[r2SCAN on r2SCAN+rVV10 geometries] amorphous HfO2 surface at a coverage of 6.7 F atoms per nm², surface F atom (bonded to Hf, and to Zr of the adsorbate; 0.8 Å below the adsorbate-free surface's top heavy atom; one of 2 alike) beside intact adsorbed ZrCl4, surface concentration Γ = 0.84 nm⁻² (remark: one small patch, and a learned potential made the glass; the surface is metastable, as it has a lower form; a bond of the surface opens): Bader charge of F (ground state) = -0.74 e, Bader charge of F (with the core hole, counting its charge) = -0.01 e